DFT results

| Crystal | Space group | Case | Functional | Result |
|---|---|---|---|---|
| 2H-WS2 | P63/mmc | +4.5% shear deformation between [0001] and [1-100] | HSE06+D3 | mean distance to the closest neighbouring atom 2.390 Å; minimum first-shell distance around S 2.390 Å; longest center-to-vertex distance in the S coordination polyhedron 2.392 Å |
| Ag1 V3 | Cmmm | keeping the Mo3Ag lattice | r2SCAN | mean distance to the closest neighbouring atom 2.630 Å; mean radius of the first coordination shell around the vanadium site 2.875 Å |
| Cr2Ir | Cmcm | +1.12% shear strain between [100] and [010] | r2SCAN | mean distance to the closest neighbouring atom 2.541 Å; minimum first-shell distance around Cr 2.483 Å; longest center-to-vertex distance in the Cr coordination polyhedron 2.752 Å |
| Be2 N2 Sr1 | I4/mcm | keeping the BaBe2N2 lattice | r2SCAN | mean distance to the closest neighbouring atom 1.897 Å; ⟨dNN⟩ (Sr site, 16-fold coordination) 3.018 Å |
| Be1 Te4 Zn3 | R3m | +4.5% shear deformation between [1-100] and [0001] | r2SCAN | mean distance to the closest neighbouring atom 2.560 Å; minimum first-shell distance around Te 2.446 Å; longest center-to-vertex distance in the Te coordination polyhedron 2.645 Å |
| Al4 In3 P7 | R3m | keeping the In3Al4As7 lattice | HSE06 | mean distance to the closest neighbouring atom 2.486 Å; ⟨dNN⟩ (P site, 4-fold coordination) 2.540 Å |
| F8 In1 Pt2 | C2/m | - | r2SCAN+rVV10 | mean distance to the closest neighbouring atom 1.980 Å; lattice constant c 5.559 Å; ⟨dNN⟩ (Pt site, 4-fold coordination) 1.976 Å |
| Ba2 Ge1 O6 Zr1 | Fm-3m | keeping the Ba2ZrSnO6 lattice | PBEsol | mean distance to the closest neighbouring atom 2.202 Å; ⟨dNN⟩ (Ge site, 6-fold coordination) 2.000 Å |